DFT results

formula	system	theory	remark	result
(001)-oriented monoclinic ZrO2 after surface hydroxylation (7.5 × 10¹⁴ OH/cm² in bridging sites)	surface O atom (bonded to H and 2 Zr; donating an H bond to O; 0.2 Å below the adsorbate-free surface's top heavy atom) beside the adsorbed product of the step O-HfCl3* + H2O → O-HfCl2(OH)* + HCl (earlier: HfCl4 binds at O-H and loses Cl as HCl), coverage 0.93 per nm²	r²SCAN ΔSCF on r²SCAN+rVV10 geometries	its lab check passed, but had no case like this; the product may have lower forms	BE(O 1s) relative to E_vac of the surface prior to adsorption (single-line experimental calibration) 536.08 eV; O 1s CLS relative to the substrate component 1.06 eV; O 1s core-level shift excluding final-state screening, relative to the same line of the substrate 0.17 eV; core-hole screening contribution to the O 1s BE shift relative to the substrate signal 0.89 eV
ruthenium (0001) bearing a complete H adlayer in the fcc positions	intact adsorbed HfI4, coverage 0.99 per nm²	r²SCAN on r²SCAN+rVV10 geometries	-	surface work function in the presence of the adsorbate 4.93 eV
amorphous Ga-Zn oxide (Ga:Zn = 1:5)	Zn atom (neighbours O at 1.94, 1.95 and 1.98 Å; H at 1.64 Å; nearest metal Zn at 2.59 Å; 1.64 Å from the defect) at interstitial H (charge -1; as H on metal; nearest metals Zn at 1.6 Å, Zn at 1.7 Å, Zn at 2.4 Å, Zn at 2.4 Å and Zn at 3.0 Å)	LAK ΔSCF on r²SCAN geometries	not checked against measurements; a learned potential made the glass; usually not the lowest form at this charge; without the cell's charged background, about 0.2 eV higher per unit of positive charge	core-electron binding energy shift ΔCEBE of Zn 2p from the Zn mean in the defect-free film 0.10 eV
amorphous Ga2O3 network	reaction Ga-O + HBr → Ga-Br + H-O of one molecule with one Ga-O bond, at one 1.79 Å bond picked for a low transition state and for a low product, with the attacked Ga bonded to 4 O, and the leaving O to 2 Ga at an angle of 103° to the bond, in the product	r²SCAN+rVV10	a learned potential made the glass; other bonds change too; the molecule falls apart with no barrier; the attacked bond doesn't fully break	distance of the departing oxygen atom from the attacked gallium atom 2.05 angstrom; Ga(attacked)–Br(molecule) distance 2.45 angstrom; distance d(Br–H) between the molecule's Br and the H being transferred 3.89 angstrom; interatomic distance between the departing O and the migrating H 0.98 angstrom
α-quartz SiO2	sodium-gallium pair (Na_i–Ga_Si), charge 0, atom: Ga with 4 O at 1.78 to 1.85 Å, part of the defect	r2SCAN meta-GGA	-	ground-state q_Bader(Ga) 2.00 e
transition structure for formation of SiBrF3 and BBr2F via gas-phase ligand exchange of SiF4 with BBr3	singlet path	ωB97X-D3(BJ)	-	imaginary frequency ν‡ (absolute value) 106 1/cm; Hirshfeld charge of the first reactant fragment -0.01 e
SiH2I2* → SiHI2* + H* on I-precovered, Si-terminated tetragonal WSi2(112) (5.6 I/nm²)	1.24 nm² cell	harmonic transition-state theory on rev-vdW-DF2	this method missed its lab check on clean surfaces' barriers; the surface itself rearranges; the layer rearranges into a higher form than its reference, and a lower one may exist; the layer has a lower arrangement that the search missed; the barrier may be too high, as the path starts above the reactants' lowest state; may include a further rebuilding of the surface; a lower path, on which other bonds change too, may exist	log10 k_b (s⁻¹ per site, unit coverages) at 300 °C -4.7
SiO2 film on Si3N4	N atom (bonded to 3 Si at 1.71 to 2.06 Å; 3.2 Å from the defect's centre; 3.2 Å into the amorphous Si3N4 from the interface) at an O vacancy (charge -1; spin moment 1 μB; 0.3 Å into the amorphous Si3N4 from the interface) in a stack	HSE06 ΔSCF	atoms' shifts narrowly missed their lab check; one small model of the interface; the mean of any spin-split line; the carrier is trapped on other atoms nearby	N 1s CLS vs. the same atom with the defect absent -1.55 eV
extra H atom at an interstitial site near the amorphous HfO2/amorphous Al2O3 interface	1.1 Å into the amorphous Al2O3 from interface 1, bonded to 1 O at charge +1, bonded to 1 Al + 1 Hf at charge -1, Fermi level at the VBM of amorphous HfO2, against H2 molecules	HISS	one site in one model; not checked against measurements	formation energy (q = 0) 2.36 eV; formation energy (q = -1) 5.01 eV
NH2OH + Ge(OH)(GeH3)3 reaction yielding Ge(OH)(GeH3)2(ONH2) + GeH4 in water	undissociated molecules at 1 mol/L in pure water, no explicit solvent	ωB97M-V/SMD//B3LYP-D4	checked against only a few measurements	reaction Gibbs energy Δ_rG at 25 °C -6.3 kJ/mol; ΔE_rxn (electronic) -0.2 kJ/mol
Ir(CH3C(O)CHC(CH2)O)(acac)2 adsorbed on Ir(100)	acac: acetylacetonate	RPBE//rev-vdW-DF2	the same calculation in rev-vdW-DF2 missed its lab check	reaction energy to form it from solid iridium and gaseous CH4, H2O and H2 20.92 eV
non-crystalline Ga-Zn oxide of metal composition Ga:Zn = 5:1	Ga atom (bonded to 5 O at 1.86 to 2.13 Å) (the higher in coupling of 2 such), defect-free, quenched sample 8	r²SCAN with semicore states	such values missed their lab check; a learned potential made the glass	C_Q(⁷¹Ga) -15.3 MHz